{"compound": "ordered In0.25Ga0.5Al0.25P", "space_group": "P-4m2, tetragonal", "method": "DFT-PBEsol", "transverse speed of sound in a polycrystal [km/s]": 3.375, "elastic Debye temperature [K]": 402.3}
{"compound": "ordered Cs1.5Rb0.5PdC2", "space_group": "Cm, monoclinic", "method": "PET-OMAD-S (machine-learned potential)", "transverse speed of sound in a polycrystal [km/s]": 1.627, "elastic Debye temperature [K]": 179.9}